First-principles data

a shorted capacitor of polar (Pca21) Hf0.5Zr0.5O2 (111) between Ru(0001) electrodes, 6 cation planes thick, ordered alloy, hcp Ru strained to fit the film, abrupt single-domain model, polarization counted from cubic fluorite, with 1/2 O removed and 1/2 N added for each outermost cation at its top interface, polarized toward the top interface by PBEsol with a finer k-mesh on r²SCAN+rVV10 geometries (remark: not checked against measurements; includes any change in the interface's reconstruction) -> energy change from the stoichiometric interface (relative to O2 and N2 at 0 K, uncorrected) 1.72 eV per O replaced
shorted metal-ferroelectric-metal structure of Pca2_1 Hf₀.₅Zr₀.₅O₂(001) with Mo(110) as top and bottom electrodes, 8 cation planes thick, ordered alloy, bcc Mo strained to fit the film, abrupt single-domain model, polarization counted from cubic fluorite, with 1/2 O removed and 1/2 N added for each outermost cation at its top interface, polarized toward the top interface by PBEsol on r²SCAN+rVV10 geometries (remark: not checked against measurements; includes any change in the interface's reconstruction) -> energy change from the stoichiometric interface (relative to O2 and N2 at 0 K, uncorrected) 1.83 eV per O replaced